Crystal & Symmetry & System & Method & Shortest bond length of H at the dislocation core in the -1 charge state [Å] & Löwdin atomic charge of H at the dislocation core (defect charge state -1) [e] & Distance of the lowest-energy site from the dislocation core centre, charge state -1 [Å] & Excess Voronoi volume of its most stable site in the clean dislocation core, for charge state -1 [%] \\
\hline
ZnTe & F-43m & interstitial H at the Zn core of the 30° Shockley partial, Burgers vector 1/6⟨112⟩, line along ⟨110⟩, glide plane (111), core structure: glide set, unreconstructed, one defect per 17.3 Å of line & r²SCAN & 1.64 & -0.63 & 0.2 & 5.3 \\